Computed values

* α-cristobalite SiO2(101) surface with 4.9 single silanol groups per nm², band of the Si-O stretch of OH bonded to Hf and Si (mixed with the torsion of OH bonded to Si; 2 modes per cell) at the reacting site before the step Hf-O-H* + Zr(NMe2)4 → Hf-O-Zr(NMe2)3* + HNMe2 (earlier: HfCl4 binds at O-H and loses Cl as HCl, then H2O replaces the grafted group's Cl with OH, releasing HCl (three times)), supercell cross-section 1.6 nm²: r2SCAN+rVV10 (remark: not checked against measurements) infrared intensity I⊥ (per cell, field perpendicular to the surface plane) 44 km/mol
* hafnium oxide (HfO2) (Pca21), Ti–Sc defect pair (Ti_Hf–Sc_Hf), charge 0, spin 1/2, about C1 symmetry, nucleus: Hf with 7 O at 2.03 to 2.26 Å, 4.65 Å from the atom with the most spin: r2SCAN on HSE06 geometries (remark: hardly checked against measurements for such a metal; a lower, rearranged state exists; the electron may be partly the host's own; the isotropic part lacks core polarization) Hf-177 isotropic HFCC 2.87 MHz, ¹⁷⁷Hf dipolar HFC A_dip (A∥ = A_iso + 2A_dip) 1.03 MHz
* Σ5 (210)[001] symmetric tilt boundary in fcc Cu containing interstitial C, 0.14 nm² of GB area per C atom, stretched perpendicular to the GB plane at 0 K, in-plane lattice parameters fixed, bicrystal of 30 sites, 3.6 Å minimum width, GBs 12 Å apart, strain measured from the undoped bicrystal length, tension taken as positive: DFT-r2SCAN tensile stress at 0% strain -2.7 GPa, tensile stress at 3% strain 4.0 GPa, tensile stress at 6% strain 9.3 GPa, tensile stress at 9% strain 13.4 GPa, tensile stress at 12% strain 16.3 GPa, tensile stress at 15% strain 18.6 GPa
* ordered In0.25Al0.75P (P-43m), Hf-on-Al substitution (Hf_Al), atomically ordered alloy: DD-RSH-CAM (remark: spin-orbit coupling matters here, and is left out; less sure for a partly filled d or f shell; this method missed its lab check) ε(+/0) − Ev 2.02 eV, Ec − ε(+/0) 0.53 eV